DFT results

gaseous ClCN, name: cyanogen chloride by ωB97M-V without VV10//ωB97X-D3(BJ) → dipole moment 3.00 D, mean static electronic polarizability 4.57 Å³
gaseous GeH2Ph, name: dihydrido(phenyl)germanium by ωB97M-V without VV10//ωB97X-D3(BJ) → dipole moment 0.92 D
gaseous Si(nPr)(OMe)2, name: dimethoxo(propyl)silicon by ωB97M-V without VV10//ωB97X-D3(BJ) → dipole moment 1.03 D
an isolated pair of neutral N and Pb atoms, lowest electronic state found, positive if the Pb end is positive by scalar-relativistic r²SCAN → dipole moment (0.2 Å apart) 1.41 D, dipole moment (0.25 Å apart) 1.66 D, dipole moment (0.3 Å apart) 1.57 D, dipole moment (0.35 Å apart) 2.91 D, dipole moment (0.4 Å apart) 3.55 D, dipole moment (0.45 Å apart) 3.44 D
gaseous Ir(CH2CHCH2)(CO)3 by PBE0-D3(BJ) → dipole moment 2.28 D, HOMO energy -6.65 eV, calculated HOMO-LUMO gap 5.58 eV, zero-point energy 253.3 kJ/mol, standard entropy at 298 K 437 J/(mol K)
gaseous Ti(NHEt)(NMe2)3 by PBE0-D3(BJ) → dipole moment 0.42 D, HOMO energy -5.82 eV, calculated HOMO-LUMO gap 5.41 eV, zero-point energy 856.8 kJ/mol, standard entropy at 298 K 616 J/(mol K), harmonic wavenumber of the strongest infrared band 2966 cm-1
gaseous V(OiPr), name: isopropoxovanadium by ωB97M-V without VV10//ωB97X-D3(BJ) → dipole moment 1.24 D
gaseous SH(OMe), name: hydrido(methoxo)sulfur by ωB97M-V without VV10//ωB97X-D3(BJ) → dipole moment 1.67 D
neutral Ca atom interacting with a neutral Rh atom in vacuum, lowest state identified, negative values mean the rhodium end is negative by scalar-relativistic r²SCAN → dipole moment (2 Å apart) -3.57 D
gaseous AlH2(SiMe3) by PBE0-D3(BJ) → dipole moment 1.16 D, HOMO energy -6.78 eV, calculated HOMO-LUMO gap 4.95 eV, zero-point energy 324.9 kJ/mol, standard entropy at 298 K 407 J/(mol K), harmonic wavenumber of the strongest infrared band 1876 cm-1
gaseous S2Cl2, name: disulfur dichloride by ωB97M-V without VV10//ωB97X-D3(BJ) → dipole moment 0.85 D
gaseous SeH(NiPr2) by PBE0-D3(BJ) → dipole moment 1.45 D, HOMO energy -6.42 eV, calculated HOMO-LUMO gap 6.08 eV, zero-point energy 531.6 kJ/mol, standard entropy at 298 K 429 J/(mol K), harmonic wavenumber of the strongest infrared band 3130 cm-1
gaseous GeH3(SiMe3) by PBE0-D3(BJ) → dipole moment 1.51 D, HOMO energy -7.45 eV, calculated HOMO-LUMO gap 7.11 eV, zero-point energy 351.8 kJ/mol, standard entropy at 298 K 403 J/(mol K), harmonic wavenumber of the strongest infrared band 2117 cm-1
gaseous Ti(C5Me5)2(OtBu), from the crystal with space group P21/c, 4 formula units per primitive cell by rev-vdW-DF2 → dipole moment 0.48 D, mean Ti-O bond length 1.866 Å, mean Ti-C bond length 2.432 Å
gaseous HfCpH3 by PBE0-D3(BJ) → dipole moment 2.07 D, HOMO energy -7.72 eV, calculated HOMO-LUMO gap 6.20 eV, zero-point energy 267.8 kJ/mol, standard entropy at 298 K 335 J/(mol K), harmonic wavenumber of the strongest infrared band 1671 cm-1
an isolated pair of neutral Mo and Lu atoms, lowest electronic state found, positive if the Lu end is positive by scalar-relativistic r²SCAN → dipole moment (0.8 Å apart) -0.29 D, dipole moment (0.9 Å apart) -0.19 D, dipole moment (1 Å apart) -0.50 D, dipole moment (1.1 Å apart) -0.53 D, dipole moment (1.2 Å apart) -0.34 D, dipole moment (1.3 Å apart) -0.13 D
gaseous TiClF3 by ωB97X-D3(BJ) → dipole moment 0.09 D
gaseous EtSH, name: ethanethiol by ωB97M-V without VV10//ωB97X-D3(BJ) → dipole moment 1.61 D
gaseous Fe(dmp)3, dmp: 3-dimethylaminopropyl by PBE0-D3(BJ) (remark: a ground state's spin is unsure) → dipole moment 2.86 D, HOMO energy -5.05 eV, calculated HOMO-LUMO gap 4.74 eV, zero-point energy 1322.7 kJ/mol, standard entropy at 298 K 673 J/(mol K), harmonic wavenumber of the strongest infrared band 3006 cm-1
gaseous SiHBrCl2 by ωB97X-D3(BJ) → dipole moment 0.79 D
gaseous [SrEt2]2 by PBE0-D3(BJ) → dipole moment 8.88 D, HOMO energy -4.00 eV, calculated HOMO-LUMO gap 2.66 eV, zero-point energy 649.9 kJ/mol, standard entropy at 298 K 637 J/(mol K), harmonic wavenumber of the strongest infrared band 3014 cm-1
neutral F atom interacting with a neutral Ne atom in vacuum, lowest state identified, negative values mean the neon end is negative by scalar-relativistic r²SCAN → dipole moment (0.3 Å apart) -0.80 D, dipole moment (0.35 Å apart) -0.90 D, dipole moment (0.4 Å apart) -0.35 D, dipole moment (0.45 Å apart) -0.53 D, dipole moment (0.5 Å apart) -0.83 D, dipole moment (0.6 Å apart) -1.58 D
gaseous SiH3N(CH2)(CH3) by ωB97X-D3(BJ) → dipole moment 0.97 D
gaseous GaCl3(PMe3), name: trichloro(trimethylphosphine)gallium by ωB97M-V without VV10//ωB97X-D3(BJ) → dipole moment 8.21 D
neutral O atom interacting with a neutral Ti atom in vacuum, lowest state identified, negative values mean the titanium end is negative by scalar-relativistic r²SCAN → dipole moment (0.9 Å apart) -3.21 D, dipole moment (1 Å apart) -2.45 D, dipole moment (1.1 Å apart) -1.39 D, dipole moment (1.2 Å apart) -0.26 D, dipole moment (1.3 Å apart) 0.81 D, dipole moment (1.4 Å apart) 1.78 D
gaseous W(CH3CH(CH3)O)Cl5 by ωB97X-D3(BJ) → dipole moment 5.31 D
an isolated pair of neutral F and Hg atoms, lowest electronic state found, positive if the Hg end is positive by scalar-relativistic r²SCAN → dipole moment (2 Å apart) 2.77 D
neutral Nb atom interacting with a neutral Bi atom in vacuum, lowest state identified, negative values mean the bismuth end is negative by scalar-relativistic r²SCAN → dipole moment (1.5 Å apart) -0.03 D, dipole moment (1.6 Å apart) -0.61 D, dipole moment (1.8 Å apart) -1.50 D, dipole moment (2 Å apart) -2.78 D, dipole moment (2.2 Å apart) -3.29 D, dipole moment (2.4 Å apart) -3.55 D
neutral Ti atom interacting with a neutral Se atom in vacuum, lowest state identified, negative values mean the selenium end is negative by scalar-relativistic r²SCAN → dipole moment (0.6 Å apart) -3.94 D, dipole moment (0.7 Å apart) -3.65 D, dipole moment (0.8 Å apart) -2.98 D, dipole moment (0.9 Å apart) -2.27 D, dipole moment (1 Å apart) 0.18 D, dipole moment (1.1 Å apart) -0.23 D
an isolated pair of neutral Ne and Sr atoms, lowest electronic state found, positive if the Sr end is positive by scalar-relativistic r²SCAN → dipole moment (0.5 Å apart) 3.37 D, dipole moment (0.6 Å apart) 2.10 D, dipole moment (0.7 Å apart) 1.04 D, dipole moment (0.8 Å apart) 1.15 D, dipole moment (0.9 Å apart) 0.42 D, dipole moment (1 Å apart) -0.14 D
gaseous MnOCl, name: chlorooxomanganese by ωB97M-V without VV10//ωB97X-D3(BJ) (remark: spin-contaminated) → dipole moment 0.22 D
gaseous BH(CO), name: carbonylhydridoboron by ωB97M-V without VV10//ωB97X-D3(BJ) → dipole moment 1.47 D